Computed values

| Formula | Symmetry | System | Theory | Remark | Result |
|---|---|---|---|---|---|
| Si–H bond-breaking reaction of the model silicon cluster Si(SiH3)(OH)2-H with water in the aqueous phase | - | associative route in pure H₂O, 3 explicit waters in addition to the reactants | ωB97M-V/SMD//B3LYP-D4 | this method missed its lab check | gas-phase electronic contribution to the activation free energy at 25 °C 39.2 kJ/mol; solvation contribution to the Gibbs free energy of activation (implicit solvent, 25 °C) 12.1 kJ/mol; zero-point energy contribution to the Gibbs free energy of activation at 25 °C -0.8 kJ/mol; thermal enthalpy term in the activation free energy at 25 °C -4.1 kJ/mol; -TΔS term in the Gibbs free energy barrier at 25 °C 50.4 kJ/mol |
| TiN (titanium(III) nitride) | Fm-3m | random vacancies on the N sublattice, concentration 6% on the nitrogen sublattice, 2.9 per 100 sites overall | r2SCAN on PBEsol geometries | - | DOS at EF 0.39 states/(eV atom) |
| Si(100)-(2×1):H with one H bonded to each Si of every dimer | - | band of the antisymmetric Al-C stretch of CH3 bonded to Al (mixed with the rock of CH3 bonded to Al; one mode per cell) at the reacting site after the step Si-H* + AlMe3 → Si-AlMe2* + CH4, 1.2 nm² surface cell | rev-vdW-DF2 | the product may have lower forms | average length of the bonds undergoing the stretching vibration 1.964 Å |
| a-SiO2 slab with 4.1 surface OH per nm² | - | reaction [C6H4N3]* + Ru(EtCp)2 → EtCp* + [C6H4N3]Ru(EtCp) (Ru(EtCp)2 = bis(ethylcyclopentadienyl)ruthenium) at a full inhibitor layer of benzotriazole (bound by benzotriazole + OH* → C6H4N3* + H2O; 2.1 per nm²), less one molecule per cell,, surface cell area 1.45 nm² | rev-vdW-DF2//r2SCAN+rVV10 | not checked against measurements; one patch of a glass that a learned potential made; the reference layer relaxed to a lower form; the separated products may be too high; the slab has a lower form | overall reaction energy, separated reactants to separated products 2.65 eV |
| the gas-phase dissociation MoF3Cl2 → MoF3Cl + Cl | - | - | r2SCAN-D4//ωB97X-D3(BJ) | not checked against measurements | bond dissociation energy D_0 2.78 eV |
| the reaction cyclo[CCCH2CH2CHCHCH2CH]* → cyclo[CCCH2CH2CCHCH2CH]* + H* on Ru(0001) | - | - | optB88-vdW//rev-vdW-DF2 | the same calculation in rev-vdW-DF2 missed its lab check | activation energy (Ea) relative to the adsorbed reactant state 0.34 eV |
| one W atom on free-standing single-layer 1H-MoS2 with a lone substitutional Nb on one Mo position | - | initial adsorption site, periodic layer of 81 atoms per supercell | r2SCAN+rVV10 | - | highest occupied level relative to vacuum on the atom side -5.00 eV; energy of the lowest unoccupied state referenced to the atom-side vacuum level -4.54 eV |
| bare non-crystalline InGaZnO4 | - | Zr atom (bonded to 4 Cl, and to 2 O of the surface) of intact adsorbed ZrCl4, adsorbate coverage of 0.86 per nm² | PBEsol ΔSCF on r2SCAN+rVV10 geometries | not checked against measurements; one small patch, and a learned potential made the glass; less sure for a transition metal in a compound | Zr 3d5/2 CLS relative to Zr coordinated to 4 Cl in an isolated ZrCl4 molecule -1.09 eV |
| gaseous pyridazine⁺ | - | doublet, cation of: pyridazine | ωB97X-D3(BJ) | - | length of the C–H bond 1.084 Å; shortest C–C bond distance 1.388 Å; longest C–C bond 1.395 Å; length of the C–N bond 1.332 Å; internuclear separation R(N–N) 1.208 Å |
| AlN(10-10), with one F on each top Al and one H on each top N, after replacing 2.2 N per nm² by 3 F each | - | 0.93 nm² supercell | r2SCAN+rVV10 | a rebuilt layer, which a real surface needn't reach | mean Bader charge before the modification, lifted surface Al bonded to 1 F of the added atoms 2.53 e; ⟨q_Bader⟩ after modification, lifted surface Al bonded to 1 added F 2.60 e; d_avg of uncleaved aluminum–nitrogen back bonds before the surface is modified (surface Al subsequently raised and coordinated by 1 added F) 1.893 Å; final mean length of the Al–N back bonds that survive modification, for surface Al lifted and bonded to 1 added F 1.905 Å |
| clean (-111)-oriented monoclinic HfO2 surface | - | C atom (bonded to 3 H and Al, and to Hf of the surface) of intact adsorbed AlMe2Cl, adsorbate coverage of 0.76 per nm² | PBEsol ΔSCF on r2SCAN+rVV10 geometries | its lab check passed, but had no case like this | C 1s binding energy (referenced to the vacuum level of the adsorbate-free surface, calibrated to one measured line) 288.86 eV |
| clean Mo(110) | - | intact adsorbed MeCHO, adsorbate coverage of 0.89 per nm² | r2SCAN on r2SCAN+rVV10 geometries | - | work function Φ of the adsorbate/substrate system 4.29 eV |
| SiH4/monoclinic ZrO2(-111) adsorption system, bare surface | - | coverage 0.75 per nm², reacted: split into SiH3 (on O) and H (on Zr), 1 Si-H bond opened | RPBE-D3//r2SCAN+rVV10 | not checked against measurements; other products may be lower | reactive chemisorption energy, gas-phase reference (negative = exothermic) -0.46 eV |
| HBr_ads → Br_ads + H_ads on Al3Sc(111), Al/Sc-terminated | - | - | harmonic transition-state theory on r2SCAN+rVV10//rev-vdW-DF2 | the same calculation in rev-vdW-DF2 missed its lab check on barriers; the saddle is mainly another motion than the bond's breaking | log10 of the backward rate constant in site⁻¹ s⁻¹ at 300 °C and unit coverages -3.7; base-10 logarithm of the reactive sticking coefficient at 300 °C 0.0 |
| amorphous Ga-Zn oxide (Ga:Zn = 2:1) | - | O atom (bonded to 1 Ga and 2 Zn; 3.73 Å from the defect) at an O vacancy holding two H (charge +2; as one H on metal and a hydroxyl; the missing O was bonded to 3 Ga; nearest metals Ga at 1.6 Å, Ga at 2.0 Å, Ga at 2.7 Å, Ga at 3.4 Å and Ga at 3.4 Å) | r2SCAN meta-GGA | not checked against measurements; a learned potential made the glass; includes a lasting rearrangement of the glass; without the cell's charged background, about 0.2 eV higher per unit of positive charge; with the core hole its sign may differ | initial-state chemical shift of the O 1s binding energy from its mean in the defect-free film 0.03 eV; initial-state O 1s core-level shift (CLS) from the same atom's binding energy in the pristine structure 0.22 eV |
| HfZrO4 (hafnium zirconate) | Pc | C_{O}–Al_{Hf}, ordered alloy, lowest-energy configuration for each charge state | DD-r2SCAN | not checked against measurements | (3+/0) transition level above the valence band 3.74 eV; linear pressure coefficient of ε(+3/0) − E_VBM 1 meV/GPa; d(EC − ET)/dp, +3/0 level 13 meV/GPa |